First-principles data

Calculations on Pt on Si's site in 3C-SiC (space group F-43m) (charge +2, no free-carrier scattering, 1e20 defects/cm³) with HSE06 (partly with r2SCAN force constants) + T-matrix and Boltzmann transport (remark: the same calculation in r2SCAN missed its lab check on dopants that give free carriers; the defect's scattering is probably a little low; from a small supercell, whose images affect the defect strongly) yield a kL (T = 200 K) of 202 W/m-K, a kL (T = 400 K) of 147 W/m-K and a kL (T = 600 K) of 114 W/m-K.